Simulation summary

Formula	Functional	Remark	Result
a-Ge–Te–S (24 at.% Ge, 44 at.% Te and 32 at.% S)	r2SCAN+rVV10	a learned potential made the glass	density 4.391 g/cm³; Young's modulus 19.2 GPa; mean coordination 2.54; mean bond length 2.473 Å; formation energy -0.0959 eV/atom
amorphous W59Zr26N15	DFT (r2SCAN)	a learned potential made the glass	density 13.48 g/cm³; mean coordination 11.5; mean bond length 2.869 Å; formation energy -0.0772 eV/atom
amorphous As40Ga10Se50	hybrid DFT (HSE06)	a learned potential made the glass	calculated gap without tail states 2.00 eV
a-Al0.48Si0.3B0.22Ox	DFT (r2SCAN)	a learned potential made the glass	static dielectric constant 5.30
a-Al0.43B0.29Zr0.19Si0.09Ox	DFT (r2SCAN)	a learned potential made the glass	static dielectric constant 8.30
amorphous Si91Al9 oxynitride with 70% N	DFT (r2SCAN)	a learned potential made the glass	static dielectric constant 7.67
amorphous Ge29S71	r2SCAN+D3	a learned potential made the glass	formation energy -0.237 eV/atom
a-Si-Zr-O-N (cation ratio Si:Zr = 89:11, N/(N+O) = 0.4)	r2SCAN+rVV10	a learned potential made the glass	density 2.981 g/cm³; Young's modulus 138 GPa; mean coordination of the cations 4.17; mean bond length 1.748 Å; formation energy -2.17 eV/atom
a-Si-La-O-N (cation ratio Si:La = 62:38, N/(N+O) = 0.2)	r2SCAN+rVV10	a learned potential made the glass	density 4.335 g/cm³; Young's modulus 89.4 GPa; mean coordination of the cations 5.19; mean bond length 2.118 Å; formation energy -2.91 eV/atom
a-Ge–Si–Te–S (10 at.% Ge, 19 at.% Si, 57 at.% Te and 14 at.% S)	r2SCAN+rVV10	a learned potential made the glass	density 4.424 g/cm³; Young's modulus 18.1 GPa; mean coordination 2.62; mean bond length 2.520 Å; formation energy -0.0903 eV/atom
amorphous Pb50Ba40Bi10 oxide	DFT (r2SCAN)	a learned potential made the glass	static dielectric constant 15.6
Co–Fe–Ta–B metallic glass (46 at.% Co, 29 at.% Fe, 5 at.% Ta and 20 at.% B)	DFT (r2SCAN)	a learned potential made the glass	density 8.705 g/cm³; mean coordination 12.3; mean bond length 2.465 Å; formation energy -0.00422 eV/atom
a-Si0.345C0.397N0.259:H (42 at.% H, mass density 2.361 g cm⁻³)	DFT (r2SCAN)	a learned potential made the glass	static dielectric constant 6.11
Fe–Co–B metallic glass (66 at.% Fe, 22 at.% Co and 12 at.% B)	DFT (r2SCAN)	a learned potential made the glass	density 7.729 g/cm³; mean coordination 12.6; mean bond length 2.505 Å; formation energy 0.0414 eV/atom
a-Ge–Te–S (47 at.% Ge, 17 at.% Te and 36 at.% S)	r2SCAN with HSE06's shift	a learned potential made the glass; this method failed a lab check: Tauc gap, between like materials	calculated Tauc gap 0.841 eV
amorphous Ta38Si37Y25 oxynitride with 40% N	a learned potential	-	density 5.760 g/cm³; number density 74.00 atoms/nm³; mean coordination of the cations 5.188
a-Si0.54Li0.3Al0.16Ox	r2SCAN with HSE06's shift	a learned potential made the glass	calculated Tauc gap 6.83 eV; refractive index at 633 nm 1.521
amorphous zinc indium oxide (Zn0.69In0.31O1.155)	DFT (r2SCAN)	a learned potential made the glass	static dielectric constant 12.9
amorphous zinc gallium indium oxide (Zn0.68Ga0.24In0.08O1.16)	r2SCAN with HSE06's shift	a learned potential made the glass	refractive index at 633 nm 2.022
a-Si-B-O-N (cation ratio Si:B = 61:39, N/(N+O) = 0.3)	r2SCAN+rVV10	a learned potential made the glass	density 2.296 g/cm³; Young's modulus 86.4 GPa; mean coordination of the cations 3.59; mean bond length 1.578 Å; formation energy -2.18 eV/atom
a-Si0.5La0.26Zr0.16Ti0.08Ox	r2SCAN+rVV10	a learned potential made the glass	density 4.100 g/cm³; Young's modulus 81.6 GPa; mean coordination of the cations 5.21; mean bond length 2.052 Å; formation energy -3.33 eV/atom
a-TiBiNbOx (Ti:Bi:Nb = 82:13:5)	r2SCAN with HSE06's shift	a learned potential made the glass	calculated Tauc gap 3.88 eV; refractive index at 633 nm 2.459
a-Ge–Te (26 at.% Ge and 74 at.% Te)	r2SCAN+rVV10	a learned potential made the glass	density 5.412 g/cm³; Young's modulus 20.0 GPa; mean coordination 2.61; mean bond length 2.701 Å; formation energy 0.0724 eV/atom
a-Ge–Sb–Se (25 at.% Ge, 15 at.% Sb and 60 at.% Se)	r2SCAN+rVV10	a learned potential made the glass	density 4.662 g/cm³; Young's modulus 19.2 GPa; mean coordination 2.68; mean bond length 2.483 Å; formation energy -0.183 eV/atom